Computed values

Compound	Symmetry	System	Theory	Remark	Substitution energy E$_{sub}$ [eV]
delafossite CuO$_2$Sc	#166	Ge-for-O substitution (GeO), substituted fraction x = 1/14	WC	doubtful: it includes the strain energy of another functional's geometry	6.93
1T-tantalum disulfide	-	Hf-for-Ta substitution (HfTa), substituted fraction x = 1/9	DFT (r2SCAN)	doubtful: it includes the strain energy of another functional's geometry	-1.59
ε-iron monosilicide	-	Ni-for-Si substitution (NiSi), substituted fraction x = 1/16	optPBE-vdW	doubtful	1.78
Sn4S6SeTe	P3m1	Ta substituting for Sn (site 4 of 4), 1 in 16	OFR2	doubtful: it includes the strain energy of another functional's geometry	-1.40
Ca2Pd3Si	R-3m	Ga substituting for Si, 1 in 4	r2SCAN+rVV10	-	0.06
Ba2NbIrO6	Fm-3m	Y incorporated on the Ba sublattice, 1 out of 6	DFT (r2SCAN)	-	1.19
Ti$_3$AlC$_2$ (titanium aluminum carbide 312)	#194	Cl-for-C substitution (ClC), substituted fraction x = 1/16	MACE-MPA-0 (machine-learned potential)	-	1.86
Ba$_4$Ge$_2$O	#11	Al-for-Ge substitution (AlGe) (site 1 of 2), substituted fraction x = 1/8	DFT-PBEsol	-	1.14
WAl12	Im-3	Pb substituting for Al, 1 in 24	AM05	doubtful: it includes the strain energy of another functional's geometry	1.27
ordered Cd$_{0.2}$Hg$_{0.8}$Te	#82	As-for-Te substitution (AsTe) (next to 4 Hg), substituted fraction x = 1/15	hybrid DFT (HSE06)	-	1.29
SrPtPd2As	C2/m	Y substituting for Sr, 1 in 6	r2SCAN+SOC	doubtful: it includes the strain energy of another functional's geometry	-0.68
β-TaNO	P21/c	Hf substituting for Ta, 1 in 8	optB88-vdW	doubtful: it includes the strain energy of another functional's geometry	-0.03